When Fm-3m Rh(111) on P63/mmc InSe(0001) is calculated with r²SCAN+rVV10 (remark: this method failed a lab check: work of separation), the ideal work of separation (W_sep) is 1.15 J m⁻².

When the Pd(001)–lithium niobate-structured LiNbO3(11−20) interface is calculated with r²SCAN+rVV10 (remark: this method failed a lab check: a work of adhesion's change between two substrates), the separation work is 1.09 J m⁻², the min(W_sep, 2γ_metal) is 1.09 J m⁻² and the contact angle (CA) is 119 deg.

We ran r²SCAN+rVV10 on Im-3m Ra(100) on F-43m AlAs(110) (remark: this method failed a lab check: work of separation) and found that its ideal work of separation (W_sep) is 1.01 J m⁻².

When the orthorhombic Si2N2O(110)/orthorhombic Ag2GeO3(010) interface is calculated with r²SCAN+rVV10, the ideal work of separation (W_sep) is 3.09 J m⁻², the minimum atom–atom distance between film and substrate is 1.63 Å and the interface dipole (ID) is 0.65 eV.

When the α-Pt2Si(101)/tetragonal PtS(100) interface is calculated with r²SCAN+rVV10 (remark: this method failed a lab check: work of separation), the ideal work of separation (W_sep) is 1.84 J m⁻².

When the cubic TiN(100)/orthorhombic Fe3Al2Si4(001) interface is calculated with r²SCAN+rVV10, the ideal work of separation (W_sep) is 2.81 J m⁻², the minimum atom–atom distance between film and substrate is 1.89 Å and the V_CPD is -1.18 eV.

When F-43m BP(110) on F-43m TbNiSb(110) is calculated with r²SCAN+rVV10, the ideal work of separation (W_sep) is 2.09 J m⁻², the minimum atom–atom distance between film and substrate is 2.16 Å and the interface dipole (ID) is 1.84 eV.

We ran r²SCAN+rVV10 on Fm-3m Ni(100) on Pnma Sr3SiO(010) (remark: this method failed a lab check: work of separation) and found that its ideal work of separation (W_sep) is 1.60 J m⁻².

When the orthorhombic LiB3O5(100)/triclinic HfZrO4(001) [baddeleyite (001)] interface is calculated with r²SCAN+rVV10, the ideal work of separation (W_sep) is 1.11 J m⁻², the minimum atom–atom distance between film and substrate is 1.46 Å and the interface dipole (ID) is 0.21 eV.

We ran r²SCAN+rVV10 on the Cu(001)–K-terminated cubic perovskite-structured KMgF3(001) interface (remark: this method failed a lab check: a work of adhesion's change between two substrates) and found that its separation work is 0.31 J m⁻², its min(W_sep, 2γ_metal) is 0.31 J m⁻² and its contact angle (CA) is 148 deg.

We ran r²SCAN+rVV10 on the Pb(001)–MnP-structured NiSi(111) interface and found that its separation work is 1.46 J m⁻², its min(W_sep, 2γ_metal) is 0.93 J m⁻², its contact angle (CA) is 0 deg and its interlayer distance at the interface is 1.88 Å.

We ran r²SCAN+rVV10 on the orthorhombic YSi(001)/tetragonal Ag2BaGeS4(100) interface (remark: this method failed a lab check: work of separation) and found that its ideal work of separation (W_sep) is 1.12 J m⁻².

When the Rh(001)–zircon-structured YVO4(100) interface is calculated with r²SCAN+rVV10 (remark: this method failed a lab check: a work of adhesion's change between two substrates), the separation work is 1.22 J m⁻², the min(W_sep, 2γ_metal) is 1.22 J m⁻² and the contact angle (CA) is 127 deg.

We ran r²SCAN+rVV10 on the zinc-blende AlSb(110)/tetragonal CuGaTe2(110) interface and found that its ideal work of adhesion is 1.23 J m⁻², its d_min across the interface is 2.52 Å and its interfacial dipole step Δ_dip is 0.00 eV.

When the Co(0001)–MnP-structured PdSi(011) interface is calculated with r²SCAN+rVV10 (remark: this method failed its lab check), the separation work is 3.31 J m⁻², the min(W_sep, 2γ_metal) is 3.31 J m⁻² and the contact angle (CA) is 72 deg.

We ran r²SCAN+rVV10 on the monoclinic CaGa4O7(20-1)/trigonal BaMg2P2(0001) interface and found that its ideal work of separation (W_sep) is 1.80 J m⁻², its minimum atom–atom distance between film and substrate is 1.95 Å and its interface dipole (ID) is -0.20 eV.

We ran r²SCAN+rVV10 on the cubic LaAlO3(100)/monoclinic AlGa3N4(010) [wurtzite (11-20)] interface and found that its ideal work of separation (W_sep) is 2.66 J m⁻², its minimum atom–atom distance between film and substrate is 1.86 Å and its interface dipole (ID) is -1.19 eV.

When the 1T'-MoTe2(001)/tetragonal TaMoN(001) interface is calculated with r²SCAN+rVV10, the ideal work of separation (W_sep) is 1.17 J m⁻², the minimum atom–atom distance between film and substrate is 2.86 Å and the V_CPD is 1.92 eV.

When the cubic TaN(100)/tetragonal MoO2(001) interface is calculated with r²SCAN+rVV10, the ideal work of separation (W_sep) is 2.60 J m⁻², the minimum atom–atom distance between film and substrate is 1.89 Å and the V_CPD is -1.26 eV.

When the rhombohedral Ba2NF(10-14)/cubic GeTe(110) interface is calculated with r²SCAN+rVV10, the ideal work of separation (W_sep) is 1.18 J m⁻², the minimum atom–atom distance between film and substrate is 1.86 Å and the interface dipole (ID) is -2.83 eV.

We ran r²SCAN+rVV10 on the orthorhombic P(010)/orthorhombic NdRhO3(100) interface and found that its ideal work of separation (W_sep) is 1.09 J m⁻², its minimum atom–atom distance between film and substrate is 1.54 Å and its interface dipole (ID) is 0.30 eV.

When P-421c Pd4Se(001) on R-3 SbI3(0001) is calculated with r²SCAN+rVV10 (remark: this method failed a lab check: work of separation), the ideal work of separation (W_sep) is 1.25 J m⁻².

We ran r²SCAN+rVV10 on the cubic PbSe(110)/fluorite CaF2(110) interface and found that its ideal work of separation (W_sep) is 0.35 J m⁻², its minimum atom–atom distance between film and substrate is 2.40 Å and its interface dipole (ID) is 1.01 eV.

We ran r²SCAN+rVV10 on the 1T'-MoTe2(001)/monoclinic HgCdO2(100) interface (remark: this method failed a lab check: work of separation) and found that its ideal work of separation (W_sep) is 0.50 J m⁻².